Computed values

B3LYP-D4/C-PCM with 12 explicit outer waters predicts that [TiCl2(OH)(H2O)3](aq) (doublet state, octahedral geometry) has a ⟨d(Ti–Cl)⟩ of 2.486 Å, an average Ti–O distance to the hydroxo ligands of 1.880 Å, a ⟨r(Ti–OH2)⟩ of 2.139 Å, a count of donated hydrogen bonds to outer-sphere water of 6 and a number of hydrogen bonds accepted from outer-sphere water molecules of 5.